Computed values

CuPt-ordered InSb0.5As0.5, (10-11) facet by r2SCAN+rVV10 => E_surf 0.68 J m-2
Ni3CoSi8 (Pm-3m, no. 221), (111) facet, spin polarization neglected by RPBE => E_surf 0.97 J m-2
Al3Si (Pm-3m), (100) surface by r2SCAN => E_surf 0.86 J m-2
Ti2TcIr (Fm-3m), (211) surface by r2SCAN+rVV10 => E_surf 3.45 J m-2
Sn2Na2Se3 (I2_13, no. 199), (301) facet by r2SCAN+rVV10 => E_surf 0.42 J m-2
Ta2N3 (P2_1/m, no. 11), (10-1) facet by r2SCAN (remark: perhaps lowered by a distortion) => E_surf 1.93 J m-2
antiperovskite Lu3InN (Pm-3m), (211) surface by r2SCAN => E_surf 1.55 J m-2
Ag4Sb2O5 (Pnna), (102) surface by r2SCAN => E_surf 0.25 J m-2
YMgAg (P-62m), (20-21) surface by r2SCAN => E_surf 1.08 J m-2
NiV9O15 (P-1), (211) surface by r2SCAN => E_surf 1.36 J m-2
ZrCu (Cm), (110) surface by r2SCAN => E_surf 1.73 J m-2
Sn2PtRhSr (P4/nmm, no. 129), (112) facet by r2SCAN => E_surf 0.96 J m-2
ReThB4 (Cmmm, no. 65), (010) facet by r2SCAN+rVV10 => E_surf 2.68 J m-2
ordered NaI0.5Cl0.5 (R-3m, no. 166), (21-34) facet by r2SCAN+rVV10 => E_surf 0.28 J m-2
MnAsSe3 (C2/m, no. 12), (011) facet by r2SCAN+rVV10 (remark: may be polar) => E_surf 0.30 J m-2
ordered ZnTe0.5Se0.5 (I-42d, no. 122), (110) facet by r2SCAN+rVV10 => E_surf 0.48 J m-2